formula	symmetry	experimental value	functional	shear modulus [GPa]	Young's modulus [GPa]	Poisson ratio	density [g/cm³]	hydrostatic bulk modulus [GPa]	universal anisotropy index
AuSbSe3	C2/m	-	r2SCAN+rVV10	13.3	34.2	0.29	6.85	24.3	3.4
MoNb4Ru	#123	-	r2SCAN meta-GGA	78.7	211	0.34	9.36	218	0.15
MoRhSi	#62	-	r2SCAN meta-GGA	117	305	0.30	9.01	248	0.42
As3La4N2Sr2	#139	-	r2SCAN+rVV10	33.7	86.4	0.28	5.55	65.9	0.34
AlB2	P6/mmm	Young's modulus = 500 GPa (single crystal, platelets, tensile, in platelet plane), density = 3.19 g/cm³ (298 K), bulk modulus = 170 GPa	r2SCAN meta-GGA	125	309	0.23	3.18	188	4.8
AlCNZr3	#164	-	r2SCAN meta-GGA	113	274	0.22	5.85	161	0.05
Ba2BiO6Pd	#12	-	r2SCAN meta-GGA	29.8	81.2	0.36	7.05	90.9	4.1
Sr2InTaO6	C2/m	-	r2SCAN meta-GGA	71.9	188	0.31	7.00	161	0.24
BaO10Sm2Ti3	#63	-	r2SCAN meta-GGA	70.3	182	0.29	5.95	142	0.70
Co2Ga3RhZr3	#189	-	r2SCAN meta-GGA	66.0	173	0.31	8.11	148	0.72
LaMg6Zn2	#123	-	r2SCAN meta-GGA	24.5	62.4	0.27	3.38	45.9	3.0
RhSi3Y3	#12	-	r2SCAN meta-GGA	70.3	172	0.22	5.32	104	0.13